DFT results

At the rev-vdW-DF2//r²SCAN+rVV10 level, the etch step (*Si)3Si(OH) + HBr(g) → (*Si)3SiBr + H2O(g) (HBr replacing OH) on Si(111), with one OH on each top Si atom (1.15 nm² cell) (remark: r2SCAN+rVV10 missed its lab check on barriers; a higher saddle may lie on the way; the saddle covers only a later part of the step) shows an activation barrier (from the start of the path) of 0.48 eV and a transition-state energy (relative to the separated reactants) of -0.17 eV. At the r²SCAN+rVV10 level, one Cr atom on suspended graphene bearing a triple-vacancy defect (remark: not checked against measurements; the atom falls into the opening, which then holds it; leaving the opening costs more) shows a barrier to pass through the sheet from where it lands of 0.00 eV. At the HSE06 (partly with r²SCAN force constants) + T-matrix and Boltzmann transport level, Sn substituting for Zn in ZnO (zinc oxide) (charge +2, no free-carrier scattering, 1e20 defects/cm³, averaged over directions) (remark: the same calculation in r2SCAN missed its lab check on dopants that give free carriers; the change in the bonds probably reaches beyond the atoms calculated) shows a lattice thermal conductivity at 300 K (with only the defect's mass change) of 45.2 W/(m K). At the PBEsol (partly with r²SCAN force constants) + T-matrix and Boltzmann transport level, Bi substituting for In in InP (indium phosphide) (neutral) (remark: the same calculation in r2SCAN missed its lab check; from a small supercell, whose images affect the defect strongly) shows a lattice thermal conductivity at 300 K (1e17 defects/cm³) of 50.3 W/(m K), a lattice thermal conductivity at 300 K (1e18 defects/cm³) of 45.3 W/(m K), a lattice thermal conductivity at 300 K (1e19 defects/cm³) of 31.6 W/(m K), a lattice thermal conductivity at 300 K (1e20 defects/cm³) of 16.8 W/(m K) and a lattice thermal conductivity at 300 K (1e21 defects/cm³) of 6.55 W/(m K). According to CCSD(T)//ωB97X-D3(BJ), dissociative electron ionisation of an isolated ZrOI2 molecule into ZrI2⁺, atomic oxygen and 2 outgoing electrons (remark: not checked against measurements) has a thermochemical threshold energy at 0 K of 14.75 eV. According to ωB97M-V//ωB97X-D3(BJ), gaseous RuOF⁻ (quintet, anion of: fluorooxoruthenium) (remark: the singlet is spin-contaminated, so the true gap may differ much; a ground state's spin is unsure) has an electronic energy of the singlet relative to the quintet of -0.02 eV. At the a collision-limit estimate on PBE0-D3(BJ) level, the gas-phase reaction [LiH]2 → 2 LiH (remark: not checked against measurements) shows a log10 of an upper bound on the high-pressure rate constant in s⁻¹ (200 °C) of -5.6, a log10 of an upper bound on the high-pressure rate constant in s⁻¹ (300 °C) of -1.8 and a log10 of an upper bound on the high-pressure rate constant in s⁻¹ (400 °C) of 0.9. At the r²SCAN+rVV10 level, Ru_5 cluster adsorbed on Pt(111) (lowest heaped or upright form) shows a shortest Ru-Ru distance within the cluster of 2.38 Å, a shortest distance to a surface Pt atom of 2.54 Å, a net Bader charge on the cluster of 1.20 e, a net Hirshfeld spin moment on the cluster of 5.3 μB and an adhesion energy against the free cluster frozen in this shape (positive if bound) of 11.95 eV. At the RPBE level, cubic Ta (tantalum) in No. 229 (in tension along [210], other stresses relaxed) shows a true tensile stress (at 1% tensile strain) of 1.49 GPa, a true tensile stress (at 2.5% tensile strain) of 3.77 GPa, a true tensile stress (at 5% tensile strain) of 7.25 GPa, a true tensile stress (at 7.5% tensile strain) of 9.88 GPa, a true tensile stress (at 10% tensile strain) of 11.5 GPa and a true tensile stress (at 12.5% tensile strain) of 13.1 GPa. At the r²SCAN + SOC + Boltzmann transport with a constant relaxation time level, WNiP in P-62m (r2SCAN structure) (remark: the same calculation in r2SCAN missed its lab check on Hall coefficients for a constant mean free path) shows an ordinary weak-field Hall coefficient at 295 K (negative if electron-like) (field along a) of -10.4 ×10⁻¹⁰ m³/C, an ordinary weak-field Hall coefficient at 295 K (negative if electron-like) (field along c) of -11.8 ×10⁻¹⁰ m³/C and an ordinary weak-field Hall coefficient at 295 K (negative if electron-like) (averaged over directions) of -10.9 ×10⁻¹⁰ m³/C. According to PBEsol on HSE06 geometries, C substituting for N in h-boron nitride (at the measured lattice, charge 0, spin 1/2, about D3h symmetry, nucleus: B with 3 N at 1.45 Å, 3.32 Å from the atom with the most spin, mean of 2 alike) has an isotropic ¹¹B hyperfine coupling a of 0.33 MHz, an axial ¹¹B hyperfine coupling b (A∥ = a + 2b) of 0.56 MHz, a quadrupole coupling eQVzz/h of ¹¹B of 3.46 MHz and a net spin on the atom (in its Voronoi cell) of 0.005 electrons. According to harmonic transition-state theory on r²SCAN+rVV10//rev-vdW-DF2, the reaction Ir(acac)3* + O* → Ir(acac)2* + CH3C(O)2CHC(CH3)O* on Ir(111) (acac: acetylacetonate) (remark: the same calculation in rev-vdW-DF2 missed its lab check on barriers; the path may rise further; the barrier may be far too high, as the path may not begin at the reactant's lowest pose; only an estimate, as no saddle converged) has a log10 of the forward rate constant in s⁻¹ (200 °C, per site at unit coverages) of -9.0, a log10 of the forward rate constant in s⁻¹ (300 °C, per site at unit coverages) of -5.1, a log10 of the forward rate constant in s⁻¹ (400 °C, per site at unit coverages) of -2.4 and a log10 of the backward rate constant in s⁻¹ (300 °C, per site at unit coverages) of -13.5. According to r²SCAN+rVV10, one adsorbed Mo atom at a step along the close-packed direction of Mo(110) with an alternating Mo–Ag edge (remark: this method missed its lab check on metal adatoms; the slab's magnetism may be an artefact; the added element's arrangement is assumed; one such structure, met by chance) has an adsorption energy from the free atom, once it has entered or rearranged the surface of -6.295 eV. At the optB88-vdW//rev-vdW-DF2 level, the reaction SiBrI2* → SiBrI* + I* on Si-terminated tetragonal WSi2(112) (remark: the same calculation in rev-vdW-DF2 missed its lab check) shows an activation barrier from the adsorbed reactant of 0.01 eV. At the binary-encounter-Bethe (BEB) theory on Hartree-Fock orbitals with an ωB97M-V threshold level, gaseous GaMeCl (name: chloro(methyl)gallium) (remark: not checked against measurements) shows a total electron-impact ionization cross section at 10 eV of 0.245 Å², a total electron-impact ionization cross section at 12 eV of 0.526 Å², a total electron-impact ionization cross section at 15 eV of 1.65 Å², a total electron-impact ionization cross section at 20 eV of 3.90 Å², a total electron-impact ionization cross section at 30 eV of 6.73 Å² and a total electron-impact ionization cross section at 50 eV of 8.93 Å². At the PBEsol ΔSCF on r²SCAN+rVV10 geometries level, an Al atom (bonded to C, and to O of the surface) of intact adsorbed AlMe on α-cristobalite SiO2(101) with 4.9 single silanols per nm² (coverage 0.61 per nm²) (remark: its lab check passed, but had no case like this; its calibration, in a metal, may not carry over) shows a core-level Al 2p3/2 binding energy (from the vacuum level of the adsorbate-free surface, calibrated to one measured line) of 78.62 eV. According to r²SCAN+rVV10//rev-vdW-DF2, *RuH2(PF3)3 → *RuH2(PF3)2 + *PF3 on the Al-terminated (100) facet of RuAl (remark: the same calculation in rev-vdW-DF2 missed its lab check) has an activation barrier from the adsorbed reactant of 0.42 eV. According to transition-state theory on r²SCAN+rVV10, the reaction [C4H10O3P]* + Ru(tmm)(CO)3 → [C4H10O3P]Ru(tmm)(CO)2* + CO (Ru(tmm)(CO)3 = tricarbonyl(trimethylenemethane)ruthenium) at a full inhibitor layer of butylphosphonic acid (bound by BuPO3H2 + OH* → PC4H10O3* + H2O; 3.4 per nm²), less one molecule per cell, on non-crystalline TiO2 with 4.1 surface OH groups per square nanometer (1.46 nm² cell, gas at 10 Pa) (remark: not checked against measurements; a lower path may exist; a spectator ligand has slipped on or left its metal; from a constrained structure, not a true saddle; one patch of a glass that a learned potential made; the constraint may raise the top; the reference layer relaxed to a lower form; the true top may be higher; with estimated vibrations) has a log10 of the net rate per site in s⁻¹, ignoring competing reactions (150 °C) of -18.3, a log10 of the net rate per site in s⁻¹, ignoring competing reactions (250 °C) of -15.0 and a log10 of the net rate per site in s⁻¹, ignoring competing reactions (350 °C) of -12.7. At the r²SCAN+rVV10 level, the reaction butanal → butanal* (bound by its C and its O) on OH-terminated a-WO3 (4.1 OH/nm²) as a model for tungsten native oxide (1.46 nm² cell) (remark: not checked against measurements; one patch of a glass that a learned potential made) shows a reaction energy (from the separated reactants to the adsorbed products) of -0.66 eV. According to CCSD(T)//ωB97X-D3(BJ), the gas-phase dissociative ionization e⁻ + ZrO(OH) → Zr(OH)⁺ + O + 2 e⁻ (remark: not checked against measurements) has a thermochemical threshold energy at 0 K of 14.00 eV. According to r²SCAN+rVV10, the etch step CH3Cl(g) → CH3 (on 1 O) + Cl (on 1 Sn) (CH3Cl breaking its C-Cl bond) on bare rutile SnO2(110) slab (1.29 nm² cell) (remark: not checked against measurements; sensitive to the slab's thickness) has an adsorption energy before reaction (negative if bound) of -1.01 eV and a reaction energy (from the separated reactants to the product) of -2.20 eV. At the r²SCAN level, hcp Ru(11-20) with one adsorbed S atom per cell (80 Å² surface cell) (remark: not checked against measurements) shows a fraction of reflected electrons that keep their in-plane wavevector of 0.70 and a fraction of electrons reflected into another band of 0.49. According to ωB97X-D3(BJ), the gas-phase IrCl3 + H2 → IrH2Cl3 oxidative addition transition state (singlet path, step 2 of 2) has a H-H distance (bond that the reaction breaks) of 1.32 Å, a H-H Mayer bond order (bond that the reaction breaks) of 0.18, a Ir-H distance (shorter bond that the reaction forms) of 1.55 Å, a Ir-H Mayer bond order (shorter bond that the reaction forms) of 0.80, a Ir-H distance (longer bond that the reaction forms) of 1.58 Å and a Ir-H Mayer bond order (longer bond that the reaction forms) of 0.69. According to HSE06 on r²SCAN geometries, a Ga atom (bonded to 4 O; 2.77 Å from the defect) at an O vacancy holding one H (charge -1; as H on metal; the missing O was bonded to 2 Ga and 1 Zn; nearest metals Ga at 1.8 Å, Zn at 2.0 Å, Ga at 2.8 Å, Zn at 3.1 Å and Zn at 3.6 Å) in reduced-density amorphous InGaZnO4 (ρ = 5.24 g cm⁻³) (remark: such values missed their lab check; a learned potential made the glass; it may ionize in a larger cell; metals trap two of the electrons, and in HSE06 such forms are almost never as stable as charge +1) has a quadrupole coupling C_Q of ⁷¹Ga of 32.0 MHz. According to binary-encounter-Bethe (BEB) theory on Hartree-Fock orbitals with an ωB97M-V threshold, gaseous CF2=CFCH=CH2 (name: 1,1,2-trifluoro-1,3-butadiene) (remark: not checked against measurements) has an electron energy at the peak of the ionization cross section of 97 eV. At the DFT-LDA level, wurtzite AlN with Ca on 16.7% of the cation sites and V on 8.33% of the cation sites (stress-free, one quasi-random Al36Ca8V4N48 cell, single domain) (remark: not checked against measurements) shows an elastic constant C11 of 284 GPa, an elastic constant C12 of 128 GPa, an elastic constant C13 of 117 GPa, an elastic constant C33 of 248 GPa and an elastic constant C44 of 79 GPa. At the r²SCAN level, an In atom (neighbours O at 2.02, 2.07, 2.10 and 2.10 Å; nearest metal Ga at 3.13 Å; 2.7 Å from the defect) at an O vacancy (charge +2; the missing O was bonded to 3 In; nearest metals In at 2.6 Å, In at 2.6 Å, In at 2.7 Å, In at 3.1 Å and In at 3.5 Å) in amorphous In-Ga-Zn oxide (In:Ga:Zn = 3:1:1) (remark: such values missed their lab check, which had only other elements; a learned potential made the glass) shows a quadrupole coupling C_Q of ¹¹⁵In of 645 MHz and a field-gradient asymmetry η of 0.32. At the binary-encounter-Bethe (BEB) theory on Hartree-Fock orbitals with an ωB97M-V threshold level, gaseous InMe2(AsH3) (name: (arsine)dimethylindium) (remark: not checked against measurements) shows a total electron-impact ionization cross section at 50 eV of 15.4 Å², a total electron-impact ionization cross section at 70 eV of 15.9 Å², a total electron-impact ionization cross section at 100 eV of 15.1 Å², a total electron-impact ionization cross section at 200 eV of 11.7 Å², a total electron-impact ionization cross section at 500 eV of 6.83 Å² and a total electron-impact ionization cross section at 1000 eV of 4.15 Å². According to scalar-relativistic r²SCAN, a neutral Lu atom interacting with a neutral Os atom in vacuum (lowest electronic state found, classical scattering by the repulsive part of the potential, Lu striking Os at rest, by laboratory energy) (remark: not checked against measurements) has a nuclear stopping cross section (at 192 eV) of 471 eV Å², a nuclear stopping cross section (at 576 eV) of 978 eV Å², a nuclear stopping cross section (at 1920 eV) of 2010 eV Å² and a nuclear stopping cross section (at 5759 eV) of 3610 eV Å². At the r²SCAN ΔSCF on r²SCAN+rVV10 geometries level, a surface O atom (bonded to H and 2 Al, and to Hf of the adsorbate; donating an H bond to O; 1.5 Å below the adsorbate-free surface's top heavy atom) beside intact adsorbed Hf(OMe)4 on non-crystalline Al2O3 carrying 7.2 OH per nm² of surface (coverage 0.90 per nm²) (remark: its lab check passed, but had no case like this; one small patch, and a learned potential made the glass; the surface is metastable, as it has a lower form; partly dissociated, with a bond stretched by over 18%; a bond of the surface opens) shows a core-level O 1s binding energy (from the vacuum level of the adsorbate-free surface, calibrated to one measured line) of 537.44 eV, a core-level O 1s binding-energy shift (relative to the substrate's own line) of 1.41 eV, an initial-state part of the O 1s shift (relative to the substrate's own line) of 1.04 eV and a final-state (screening) part of the O 1s shift (relative to the substrate's own line) of 0.37 eV. At the rev-vdW-DF2//r²SCAN+rVV10 level, the reaction O-H* + Hf(OtBu)4 → O-Hf(OtBu)3* + tBuOH (Hf(OtBu)4 = tetrakis(tert-butoxo)hafnium) at a full inhibitor layer of acetylacetone (enol) (bound by Hacac + OH* → C5H7O2* + H2O; 3.3 per nm²), less one molecule per cell, on amorphous HfO2 with 6.7 OH per nm² (1.19 nm² cell) (remark: not checked against measurements; a surface atom is drawn up, over an unknown barrier; an unconfirmed saddle; crowded by its periodic images; one patch of a glass that a learned potential made) shows an activation barrier (from the adsorbed state) of 1.98 eV. At the rev-vdW-DF2 level, Al(acac)Cl adsorbed on Al-terminated θ-CuAl2(001) (acac: acetylacetonate) (remark: the surface itself rearranges) shows a net Bader charge on the adsorbate of -2.07 e, a work function change on adsorption (one adsorbate per 1.46 nm²) of 0.20 eV and a highest harmonic wavenumber of the adsorbate of 3069 cm-1.